DFT results

ZrCoBi (F-43m)
functional: r²SCAN
Bi 6p PDOS per atom integrated over occupied states: 3.6
occupied Bi 6p band centre relative to the VBM: -3.18 eV